Calculated properties

the gas-phase reaction TeH(CF3) → Te + CHF3; PBE0-D3(BJ); imaginary frequency of the transition state (absolute value) 839 cm^-1; r‡(Te···H), breaking 1.736 Å; r‡(Te···C), breaking 2.567 Å; r‡(C···H), forming 1.383 Å
the gas-phase reaction Ti(iPr)(OMe)3 → TiH(OMe)3 + propene; PBE0-D3(BJ); imaginary frequency of the transition state (absolute value) 384 cm^-1; r‡(C···H), breaking 1.717 Å; r‡(Ti···C), breaking 2.429 Å; r‡(Ti···H), forming 1.732 Å
gas-phase reaction Pt(MeCp)Me3 + SiH4 → Pt(MeCp)HMe2 + SiH3Me; PBE0-D3(BJ); imaginary frequency of the transition state (absolute value) 254 cm^-1; r‡(Si···H), breaking 2.061 Å; r‡(Pt···C), breaking 2.309 Å; r‡(Pt···H), forming 1.639 Å; r‡(C···Si), forming 2.118 Å
gas-phase reaction Ti(OEt)4 → Ti(OH)(OEt)3 + C2H4; PBE0-D3(BJ); imaginary frequency of the transition state (absolute value) 1829 cm^-1; r‡(C···H), breaking 1.327 Å; r‡(O···C), breaking 1.993 Å; r‡(O···H), forming 1.344 Å
gas-phase reaction TaF5 + H2O → TaF4(OH) + HF; PBE0-D3(BJ); imaginary frequency of the transition state (absolute value) 402 cm^-1; r‡(O···H), breaking 1.332 Å; r‡(Ta···F), breaking 2.202 Å; r‡(F···H), forming 1.066 Å; r‡(Ta···O), forming 2.039 Å
gas-phase reaction ZnEt2 → ZnHEt + C2H4; PBE0-D3(BJ); imaginary frequency of the transition state (absolute value) 773 cm^-1; r‡(C···H), breaking 1.673 Å; r‡(Zn···C), breaking 2.101 Å; r‡(Zn···H), forming 1.663 Å
gas-phase reaction PtMe2(cod) + H2O → PtMe(OH)(cod) + CH4, cod: 1,5-cyclooctadiene; PBE0-D3(BJ); imaginary frequency of the transition state (absolute value) 1320 cm^-1; r‡(O···H), breaking 1.276 Å; r‡(Pt···C), breaking 2.399 Å; r‡(C···H), forming 1.363 Å; r‡(Pt···O), forming 2.265 Å
gas-phase reaction BMe2(NMe2) → BHMe2 + MeN=CH2; PBE0-D3(BJ); imaginary frequency of the transition state (absolute value) 277 cm^-1; r‡(C···H), breaking 2.034 Å; r‡(B···N), breaking 1.835 Å; r‡(B···H), forming 1.244 Å
the gas-phase reaction Ru(MeCp)(dmpd) + H2 → Ru(dmpd)H + MeCpH, dmpd: 2,4-dimethylpentadienyl; PBE0-D3(BJ); imaginary frequency of the transition state (absolute value) 922 cm^-1; transition-state H-H bond length (bond being broken) 1.344 Å; r‡(Ru···C), breaking 2.414 Å; r‡(C···H), forming 1.614 Å; r‡(Ru···H), forming 1.621 Å
gas-phase reaction InMe3 + H2O → InMe2(OH) + CH4; PBE0-D3(BJ); imaginary frequency of the transition state (absolute value) 1312 cm^-1; r‡(O···H), breaking 1.224 Å; r‡(In···C), breaking 2.442 Å; r‡(C···H), forming 1.429 Å; r‡(In···O), forming 2.216 Å
the gas-phase reaction InH2(NHMe) → InH3 + HN=CH2; PBE0-D3(BJ); imaginary frequency of the transition state (absolute value) 708 cm^-1; r‡(C···H), breaking 1.720 Å; r‡(In···N), breaking 2.297 Å; r‡(In···H), forming 1.880 Å
the gas-phase reaction cyclo[CH(SiH3)CHCHCHCH] → CpH + SiH2; PBE0-D3(BJ); magnitude of the imaginary frequency at the transition state 935 cm^-1; d(Si–H) at the transition state for the bond being cleaved 1.552 Å; d(Si–C) at the transition state for the bond being cleaved 2.419 Å; d(C–H) at the transition state for the incipient bond 1.541 Å
gas-phase reaction BH2(vinyl) → BH + C2H4; PBE0-D3(BJ); imaginary frequency of the transition state (absolute value) 1011 cm^-1; r‡(B···H), breaking 1.258 Å; r‡(B···C), breaking 1.449 Å; r‡(C···H), forming 1.822 Å
gas-phase reaction In(NHMe)3 → InH(NHMe)2 + HN=CH2; PBE0-D3(BJ); imaginary frequency of the transition state (absolute value) 728 cm^-1; r‡(C···H), breaking 1.707 Å; r‡(In···N), breaking 2.278 Å; r‡(In···H), forming 1.910 Å
gas-phase reaction HfCl3(OEt) → HfHCl3 + MeCHO; PBE0-D3(BJ); imaginary frequency of the transition state (absolute value) 102 cm^-1; r‡(C···H), breaking 2.306 Å; r‡(Hf···O), breaking 2.233 Å; r‡(Hf···H), forming 1.857 Å
gas-phase reaction BiH2(OEt) → BiH2(OH) + C2H4; PBE0-D3(BJ); imaginary frequency of the transition state (absolute value) 1135 cm^-1; r‡(C···H), breaking 1.649 Å; r‡(O···C), breaking 1.577 Å; r‡(O···H), forming 1.096 Å